When SiH2I2(ads) → SiHI2(ads) + H(ads) on TaSi2(10-12) (Si termination, Br precoverage 7.9 nm⁻²) (surface cell area 1.53 nm²) is calculated with rev-vdW-DF2 (remark: this method missed its lab check on clean surfaces' barriers; the surface itself rearranges; the layer has a lower arrangement that the search missed; the layer rearranges into a higher form than its reference, and a lower one may exist; may include a further rebuilding of the surface; the barrier may be far too high, as the top wasn't joined to the reactant; no saddle, as the path falls straight to the products), the proposed-path E_max relative to infinitely separated product adsorbates is 1.57 eV.